First-principles data

Within the study of doping limits (r2SCAN, against HSE06's band edges), NbNd₂KO₆ in C2/m is found to have an n-type doping limit below the conduction band minimum of 0.35 eV and a lowest Fermi level attainable by p-type doping, referenced to the VBM of 1.37 eV. InBiO₄ in Cmmm was studied in the study of doping limits (r2SCAN, against HSE06's band edges), where its n-type doping limit below the conduction band minimum equals -1.86 eV and its lowest Fermi level attainable by p-type doping, referenced to the VBM equals 1.57 eV.